First-principles data

Compound, Symmetry, System, Theory, Remark, Result
Ti2Ru3Al, Cmmm, -, r²SCAN, -, "density of states within about 0.2 eV of the Fermi level 0.459 states/eV per atom; Drude plasma energy (mean over directions) 4.427 eV; resistivity times mean free path, ρλ (mean over directions) 12.72 10⁻¹⁶ Ω m²"
ScAgCd2, Fm-3m, -0.8% biaxial strain in the (111) plane, GGA-PBEsol, -, "density of states within about 0.2 eV of the Fermi level 0.426 states/eV per atom; mean Fermi velocity 5.718 10⁵ m/s; energy relative to the unstrained cell 1.440 meV/atom; mean in-plane stress, positive in tension -1.563 GPa"
Ru2Ga3, I4/mmm, -, OFR2, -, density of states within about 0.2 eV of the Fermi level 0.385 states/eV per atom
Co2NiCdN, P4/mmm, using the Co2NiZnN cell parameters, SCAN, -, density of states within about 0.2 eV of the Fermi level 0.403 states/eV per atom; spin polarisation near the Fermi level -59.79 %; largest spin moment on one atom 1.384 μB
SrTiGe, P4/nmm, using the SrMnGe cell parameters, AM05, -, density of states within about 0.2 eV of the Fermi level 1.242 states/eV per atom; spin polarisation near the Fermi level -12.28 %; largest spin moment on one atom 0.363 μB
In2Ni2Te, P-6m2, -, r²SCAN, -, density of states within about 0.2 eV of the Fermi level 0.536 states/eV per atom; spin polarisation near the Fermi level -17.24 %; shear modulus (Hill average) 23.24 GPa; Young's modulus (Hill average) 63.91 GPa; elastic constant C11 134.2 GPa; elastic constant C12 70.50 GPa
PbGe4, R3m, using the SnGe4 cell parameters, AM05, -, density of states within about 0.2 eV of the Fermi level 0.090 states/eV per atom
Ti5VNiPd, Pmm2, (100)-plane biaxial strain: +1.5%, r²SCAN, -, "density of states within about 0.2 eV of the Fermi level 1.051 states/eV per atom; energy relative to the unstrained cell 5.453 meV/atom; mean in-plane stress, positive in tension 3.797 GPa"
L12 Pt3Ag, Pm-3m, "+1.6% strain along the [001] axis, no transverse cell relaxation", v2-sregTM, doubtful, density of states within about 0.2 eV of the Fermi level 0.937 states/eV per atom
D022 TaNi3, I4/mmm, -1.2% biaxial strain in the (001) plane, r2SCAN+SOC, -, "density of states within about 0.2 eV of the Fermi level 0.364 states/eV per atom; mean Fermi velocity 4.490 10⁵ m/s; energy relative to the unstrained cell 4.174 meV/atom; mean in-plane stress, positive in tension -4.752 GPa"
CaRh2GaSi, I4mm, -, HSE06, -, density of states within about 0.2 eV of the Fermi level 0.318 states/eV per atom; shear modulus (Hill average) 59.65 GPa; Young's modulus (Hill average) 151.4 GPa; elastic constant C11 194.4 GPa; elastic constant C12 88.24 GPa; elastic constant C13 70.05 GPa
PdAl4Si, P4/mmm, -, HSE06, -, density of states within about 0.2 eV of the Fermi level 0.201 states/eV per atom
hexagonal Co3N, -, uniaxial [0001] strain of +0.75%, rMGGAC, -, density of states within about 0.2 eV of the Fermi level 0.848 states/eV per atom; spin polarisation near the Fermi level -72.46 %; largest spin moment on one atom 1.390 μB
Ca3Mg, Pm-3m, -, HISS, -, density of states within about 0.2 eV of the Fermi level 0.797 states/eV per atom
Ta2Si3C5, P3m1, uniaxial [0001] strain of -1.5%, r²SCAN, -, "density of states within about 0.2 eV of the Fermi level 0.269 states/eV per atom; energy relative to the unstrained cell 2.967 meV/atom; uniaxial stress, positive in tension -5.450 GPa"
Ba2Sr3Pd, Immm, -, GGA-PBEsol, -, density of states within about 0.2 eV of the Fermi level 0.989 states/eV per atom; shear modulus (Hill average) 8.94 GPa; Young's modulus (Hill average) 22.10 GPa; Poisson's ratio (Hill average) 0.237; longitudinal speed of sound in a polycrystal 2.622 km/s; transverse speed of sound in a polycrystal 1.540 km/s
La2RhPd, P4/mmm, -, LDA, -, density of states within about 0.2 eV of the Fermi level 0.592 states/eV per atom
CuO, P42/mmc, (100)-plane biaxial strain: +4.5%, LDA (VWN), -, density of states within about 0.2 eV of the Fermi level 0.571 states/eV per atom; mean Fermi velocity 2.870 10⁵ m/s
CdAlB4, Immm, on the lattice of MgAlB4, MVS, -, density of states within about 0.2 eV of the Fermi level 0.111 states/eV per atom
CoNiAg, I4mm, -, HSE06, doubtful: the cell isn't fully relaxed, density of states within about 0.2 eV of the Fermi level 0.301 states/eV per atom; spin polarisation near the Fermi level -25.35 %; largest spin moment on one atom 2.026 μB
HfNi4Al3, P4/mmm, -, HISS, -, density of states within about 0.2 eV of the Fermi level 0.306 states/eV per atom
MgIrNi2C, P4/mmm, -, LDA (VWN), -, density of states within about 0.2 eV of the Fermi level 0.557 states/eV per atom
HfNiGa, I4mm, -, LDA, -, density of states within about 0.2 eV of the Fermi level 0.756 states/eV per atom; mean Fermi velocity 3.946 10⁵ m/s
V2ZrN, Cmmm, -, GGA-PBEsol, -, density of states within about 0.2 eV of the Fermi level 1.053 states/eV per atom; mean Fermi velocity 2.067 10⁵ m/s